First-principles data

With vdW-DF-C09, we obtain for Cs4OBr2 [I4/mmm] (remark: doubtful: it includes the strain energy of another functional's geometry) a ΔE_f of -1.85 eV per atom.